First-principles data

AuCu<sub>6</sub> [R-3m]; EAM (force field); Hill shear modulus 25.37 GPa; isotropic Young's modulus in the Voigt–Reuss–Hill (VRH) scheme 71.25 GPa; elastic stiffness constant C<sub>11</sub> 157.9 GPa; elastic stiffness constant C<sub>12</sub> 100.1 GPa; elastic stiffness constant C<sub>13</sub> 95.15 GPa; elastic stiffness constant C<sub>33</sub> 236.0 GPa